First-principles data

compound & case & method & remark & change in energy with doping of the lowest level arising from valence band edge splitting [eV] & Bloch spectral weight of the lowest level of the split VBM [%] & energy of the second-lowest VBM-derived level in the doped crystal relative to the undoped VBM [eV] & spectral weight in the next-to-lowest level arising from valence band edge splitting [%] \\
\hline
ZnO in the P63mc structure containing 5.9×10²⁰ phosphorus impurities per cubic centimeter on 1.39% of the zinc lattice positions & periodically repeated neutral impurity with 3m point symmetry, at the pure host's r2SCAN lattice constants, SOC not included & DFT-r2SCAN & not checked against measurements & -0.315 & 19 & 0.108 & 68 \\
4H-SiC (P63mc) with Bi on 1.56% of the C sites (7.6×10²⁰ cm⁻³) & periodic array of neutral dopants, site beside 4 Si (hexagonal), at the undoped r2SCAN lattice, site symmetry 3m, no spin-orbit coupling & TASK on r²SCAN geometries & not checked against measurements; another form is close in energy, and other methods may prefer it; the valence band edge is ill-defined & -0.176 & 68 & 0.587 & 27 \\